Computed values

[r2SCAN+U] HfVO4 in #12 (remark: the magnetic order is undecided): largest atom-resolved magnetic moment = 0.74 μB, saturation magnetisation μ_0M_s = 0.15 T, energy by which FM order is favored over the best competing order = 0.0 meV per magnetic atom
[DFT (r2SCAN)] MnGe2O6 in #58: largest atom-resolved magnetic moment = 2.47 μB, saturation magnetisation μ_0M_s = 0.00 T, energy by which FM order is favored over the best competing order = -5 meV per magnetic atom
[r2SCANh] Re3CoOs in #11 (remark: the magnetic order is undecided): largest atom-resolved magnetic moment = 1.56 μB, saturation magnetisation μ_0M_s = 0.20 T, energy by which FM order is favored over the best competing order = 3 meV per magnetic atom
[r2SCAN+U] vanadium(IV) oxide sulfate in #5: largest atom-resolved magnetic moment = 0.73 μB, saturation magnetisation μ_0M_s = 0.15 T, energy by which FM order is favored over the best competing order = 1 meV per magnetic atom